{"formula": "Mo3C2", "sg": "R-3c, no. 167", "xc": "r²SCAN", "elongation of the equilibrium crystal shape": 1.12, "particle flatness (Wulff model)": 1, "dominant facet family's share of the equilibrium crystal shape (ECS) area [%]": 43, "average surface energy of the equilibrium crystal shape [J m⁻²]": 2.488, "ΔEf (5 nm particle) [eV/atom]": 0.162, "Wulff shape sphericity Ψ": 0.95}
{"formula": "Mg3WO6", "sg": "R-3, no. 148", "xc": "r²SCAN", "elongation of the equilibrium crystal shape": 1.03, "particle flatness (Wulff model)": 1, "dominant facet family's share of the equilibrium crystal shape (ECS) area [%]": 35, "average surface energy of the equilibrium crystal shape [J m⁻²]": 1.18, "ΔEf (5 nm particle) [eV/atom]": -2.649, "Wulff shape sphericity Ψ": 0.96}
{"formula": "B2 ScZn", "sg": "Pm-3m, no. 221", "xc": "r2SCAN+rVV10", "elongation of the equilibrium crystal shape": 1, "particle flatness (Wulff model)": 1, "dominant facet family's share of the equilibrium crystal shape (ECS) area [%]": 53, "average surface energy of the equilibrium crystal shape [J m⁻²]": 1.693, "ΔEf (5 nm particle) [eV/atom]": -0.168, "Wulff shape sphericity Ψ": 0.97}
{"formula": "Ga2BiAs", "sg": "I-42d", "xc": "r2SCAN+rVV10", "elongation of the equilibrium crystal shape": 1.04, "particle flatness (Wulff model)": 1, "dominant facet family's share of the equilibrium crystal shape (ECS) area [%]": 51, "average surface energy of the equilibrium crystal shape [J m⁻²]": 0.661, "ΔEf (5 nm particle) [eV/atom]": -0.048, "Wulff shape sphericity Ψ": 0.95}
{"formula": "Sc4AsSe3", "sg": "I4/mmm", "xc": "r²SCAN", "elongation of the equilibrium crystal shape": 1, "particle flatness (Wulff model)": 1.02, "average surface energy of the equilibrium crystal shape [J m⁻²]": 0.571, "ΔEf (5 nm particle) [eV/atom]": -1.682, "Wulff shape sphericity Ψ": 0.81}
{"formula": "Ca2Ge3O8", "sg": "C2/m, no. 12", "xc": "r²SCAN", "elongation of the equilibrium crystal shape": 1.314, "particle flatness (Wulff model)": 1.02, "dominant facet family's share of the equilibrium crystal shape (ECS) area [%]": 37, "average surface energy of the equilibrium crystal shape [J m⁻²]": 0.95, "ΔEf (5 nm particle) [eV/atom]": -2.274, "Wulff shape sphericity Ψ": 0.92}
{"formula": "TaNb4C5", "sg": "Immm", "xc": "r²SCAN", "elongation of the equilibrium crystal shape": 1, "particle flatness (Wulff model)": 1.01, "average surface energy of the equilibrium crystal shape [J m⁻²]": 1.598, "ΔEf (5 nm particle) [eV/atom]": -0.482, "Wulff shape sphericity Ψ": 0.81}
{"formula": "Ti2AsTe2", "sg": "R-3m, no. 166", "xc": "r2SCAN+rVV10", "elongation of the equilibrium crystal shape": 1, "particle flatness (Wulff model)": 3.68, "dominant facet family's share of the equilibrium crystal shape (ECS) area [%]": 64, "average surface energy of the equilibrium crystal shape [J m⁻²]": 0.39, "ΔEf (5 nm particle) [eV/atom]": -0.836, "Wulff shape sphericity Ψ": 0.69}
{"formula": "Ba8Bi4O3", "sg": "I4/mmm", "xc": "r2SCAN+rVV10", "elongation of the equilibrium crystal shape": 1, "particle flatness (Wulff model)": 1.58, "dominant facet family's share of the equilibrium crystal shape (ECS) area [%]": 42, "average surface energy of the equilibrium crystal shape [J m⁻²]": 0.481, "ΔEf (5 nm particle) [eV/atom]": -1.643, "Wulff shape sphericity Ψ": 0.88}
{"formula": "Ti4NiBi2", "sg": "I4/mcm", "xc": "r²SCAN", "elongation of the equilibrium crystal shape": 1.62, "particle flatness (Wulff model)": 1, "dominant facet family's share of the equilibrium crystal shape (ECS) area [%]": 68, "average surface energy of the equilibrium crystal shape [J m⁻²]": 0.989, "ΔEf (5 nm particle) [eV/atom]": -0.171}
{"formula": "Y4In2O", "sg": "I4/mmm, no. 139", "xc": "r²SCAN", "elongation of the equilibrium crystal shape": 1, "particle flatness (Wulff model)": 1.32, "dominant facet family's share of the equilibrium crystal shape (ECS) area [%]": 32, "average surface energy of the equilibrium crystal shape [J m⁻²]": 0.99, "ΔEf (5 nm particle) [eV/atom]": -1.093, "Wulff shape sphericity Ψ": 0.92}
{"formula": "Ti4FeSb2", "sg": "I4/mcm, no. 140", "xc": "r²SCAN", "elongation of the equilibrium crystal shape": 1.37, "particle flatness (Wulff model)": 1, "dominant facet family's share of the equilibrium crystal shape (ECS) area [%]": 58, "average surface energy of the equilibrium crystal shape [J m⁻²]": 1.18, "ΔEf (5 nm particle) [eV/atom]": -0.272, "Wulff shape sphericity Ψ": 0.89}
{"formula": "KBa2Bi3O9", "sg": "P-3m1, no. 164", "xc": "r²SCAN", "elongation of the equilibrium crystal shape": 1, "particle flatness (Wulff model)": 1.055, "dominant facet family's share of the equilibrium crystal shape (ECS) area [%]": 16, "average surface energy of the equilibrium crystal shape [J m⁻²]": 0.78, "ΔEf (5 nm particle) [eV/atom]": -1.676, "Wulff shape sphericity Ψ": 0.96}
{"formula": "TiTaN2", "sg": "P4/mmm, no. 123", "xc": "r²SCAN", "elongation of the equilibrium crystal shape": 1.1, "particle flatness (Wulff model)": 1, "dominant facet family's share of the equilibrium crystal shape (ECS) area [%]": 69, "average surface energy of the equilibrium crystal shape [J m⁻²]": 1.39, "ΔEf (5 nm particle) [eV/atom]": -1.367, "Wulff shape sphericity Ψ": 0.81}
{"formula": "Sr2NiUO6", "sg": "P2_1/c, no. 14", "xc": "r2SCAN+U", "elongation of the equilibrium crystal shape": 1.04, "particle flatness (Wulff model)": 1.02, "dominant facet family's share of the equilibrium crystal shape (ECS) area [%]": 25, "average surface energy of the equilibrium crystal shape [J m⁻²]": 1.06, "ΔEf (5 nm particle) [eV/atom]": -2.906, "Wulff shape sphericity Ψ": 0.94}
{"formula": "Li3IrO4", "sg": "Cmmm, no. 65", "xc": "r²SCAN", "elongation of the equilibrium crystal shape": 1.01, "particle flatness (Wulff model)": 1.26, "dominant facet family's share of the equilibrium crystal shape (ECS) area [%]": 34, "average surface energy of the equilibrium crystal shape [J m⁻²]": 1.04, "ΔEf (5 nm particle) [eV/atom]": -1.572, "Wulff shape sphericity Ψ": 0.91}
{"formula": "Sb4Se3", "sg": "R-3m, no. 166", "xc": "r2SCAN+D4", "elongation of the equilibrium crystal shape": 1, "particle flatness (Wulff model)": 2.92, "dominant facet family's share of the equilibrium crystal shape (ECS) area [%]": 60, "average surface energy of the equilibrium crystal shape [J m⁻²]": 0.25, "ΔEf (5 nm particle) [eV/atom]": -0.108, "Wulff shape sphericity Ψ": 0.75}
{"formula": "Nb2PdSn", "sg": "Immm, no. 71", "xc": "r²SCAN", "elongation of the equilibrium crystal shape": 1.07, "particle flatness (Wulff model)": 1.04, "average surface energy of the equilibrium crystal shape [J m⁻²]": 1.70, "ΔEf (5 nm particle) [eV/atom]": -0.070, "Wulff shape sphericity Ψ": 0.91}
{"formula": "Zr2CuSb3", "sg": "P-4m2, no. 115", "xc": "r²SCAN", "remark": "with most of the surface rearranged", "elongation of the equilibrium crystal shape": 1, "particle flatness (Wulff model)": 1.329, "dominant facet family's share of the equilibrium crystal shape (ECS) area [%]": 38, "average surface energy of the equilibrium crystal shape [J m⁻²]": 0.87, "ΔEf (5 nm particle) [eV/atom]": -0.367, "Wulff shape sphericity Ψ": 0.90}
{"formula": "CsCrO3Cl", "sg": "Pnma, no. 62", "xc": "r2SCAN+rVV10", "elongation of the equilibrium crystal shape": 1.02, "particle flatness (Wulff model)": 1, "dominant facet family's share of the equilibrium crystal shape (ECS) area [%]": 27, "average surface energy of the equilibrium crystal shape [J m⁻²]": 0.22, "ΔEf (5 nm particle) [eV/atom]": -1.920, "Wulff shape sphericity Ψ": 0.94}
{"formula": "TlNi2S2", "sg": "I4/mmm, no. 139", "xc": "r²SCAN", "elongation of the equilibrium crystal shape": 1, "particle flatness (Wulff model)": 1.873, "average surface energy of the equilibrium crystal shape [J m⁻²]": 0.32, "ΔEf (5 nm particle) [eV/atom]": -0.342}
{"formula": "HfMoAl", "sg": "Amm2, no. 38", "xc": "r²SCAN", "elongation of the equilibrium crystal shape": 1.03, "particle flatness (Wulff model)": 1.03, "average surface energy of the equilibrium crystal shape [J m⁻²]": 2.282, "ΔEf (5 nm particle) [eV/atom]": -0.046, "Wulff shape sphericity Ψ": 0.98}
{"formula": "Ti3GeO8", "sg": "C222, no. 21", "xc": "r²SCAN", "elongation of the equilibrium crystal shape": 1.27, "particle flatness (Wulff model)": 1.01, "dominant facet family's share of the equilibrium crystal shape (ECS) area [%]": 46, "average surface energy of the equilibrium crystal shape [J m⁻²]": 0.881, "ΔEf (5 nm particle) [eV/atom]": -2.838, "Wulff shape sphericity Ψ": 0.91}
{"formula": "CuScW2O8", "sg": "C2/c, no. 15", "xc": "r²SCAN", "elongation of the equilibrium crystal shape": 1.27, "particle flatness (Wulff model)": 1.18, "dominant facet family's share of the equilibrium crystal shape (ECS) area [%]": 32, "average surface energy of the equilibrium crystal shape [J m⁻²]": 0.737, "ΔEf (5 nm particle) [eV/atom]": -2.359, "Wulff shape sphericity Ψ": 0.92}
{"formula": "Ge2Te2Se", "sg": "Cmc2_1, no. 36", "xc": "r2SCAN+rVV10", "elongation of the equilibrium crystal shape": 1.04, "particle flatness (Wulff model)": 1.053, "dominant facet family's share of the equilibrium crystal shape (ECS) area [%]": 25, "average surface energy of the equilibrium crystal shape [J m⁻²]": 0.32, "ΔEf (5 nm particle) [eV/atom]": 0.016, "Wulff shape sphericity Ψ": 0.92}
{"formula": "Sc4Sb3S", "sg": "Cmmm, no. 65", "xc": "r2SCAN+rVV10", "elongation of the equilibrium crystal shape": 1.1, "particle flatness (Wulff model)": 1.005, "dominant facet family's share of the equilibrium crystal shape (ECS) area [%]": 69, "average surface energy of the equilibrium crystal shape [J m⁻²]": 0.67, "ΔEf (5 nm particle) [eV/atom]": -1.183, "Wulff shape sphericity Ψ": 0.81}
{"formula": "Sc3S", "sg": "Cmcm, no. 63", "xc": "r2SCAN+rVV10", "elongation of the equilibrium crystal shape": 1.17, "particle flatness (Wulff model)": 1.09, "dominant facet family's share of the equilibrium crystal shape (ECS) area [%]": 20, "average surface energy of the equilibrium crystal shape [J m⁻²]": 1.336, "ΔEf (5 nm particle) [eV/atom]": -0.810, "Wulff shape sphericity Ψ": 0.95}
{"formula": "MgBe2N2", "sg": "P-3m1", "xc": "r2SCAN+rVV10", "elongation of the equilibrium crystal shape": 1.051, "particle flatness (Wulff model)": 1, "dominant facet family's share of the equilibrium crystal shape (ECS) area [%]": 87, "average surface energy of the equilibrium crystal shape [J m⁻²]": 1.46, "ΔEf (5 nm particle) [eV/atom]": -1.161, "Wulff shape sphericity Ψ": 0.84}
{"formula": "ScTi4N5", "sg": "I4/m, no. 87", "xc": "r²SCAN", "elongation of the equilibrium crystal shape": 1, "particle flatness (Wulff model)": 1.01, "average surface energy of the equilibrium crystal shape [J m⁻²]": 1.455, "ΔEf (5 nm particle) [eV/atom]": -1.844, "Wulff shape sphericity Ψ": 0.81}
{"formula": "Sr2Cd6Sn3", "sg": "P-62m, no. 189", "xc": "r2SCAN+rVV10", "elongation of the equilibrium crystal shape": 1.08, "particle flatness (Wulff model)": 1, "dominant facet family's share of the equilibrium crystal shape (ECS) area [%]": 53, "average surface energy of the equilibrium crystal shape [J m⁻²]": 0.747, "ΔEf (5 nm particle) [eV/atom]": -0.200, "Wulff shape sphericity Ψ": 0.95}
{"formula": "Sc2Ge", "sg": "Pnma, no. 62", "xc": "r2SCAN+rVV10", "elongation of the equilibrium crystal shape": 1.06, "particle flatness (Wulff model)": 1.048, "dominant facet family's share of the equilibrium crystal shape (ECS) area [%]": 21, "average surface energy of the equilibrium crystal shape [J m⁻²]": 1.55, "ΔEf (5 nm particle) [eV/atom]": -0.514, "Wulff shape sphericity Ψ": 0.96}
{"formula": "Ag3Bi8S13", "sg": "C2/m, no. 12", "xc": "r2SCAN+rVV10", "elongation of the equilibrium crystal shape": 1.21, "particle flatness (Wulff model)": 1.012, "dominant facet family's share of the equilibrium crystal shape (ECS) area [%]": 32, "average surface energy of the equilibrium crystal shape [J m⁻²]": 0.46, "ΔEf (5 nm particle) [eV/atom]": -0.266, "Wulff shape sphericity Ψ": 0.92}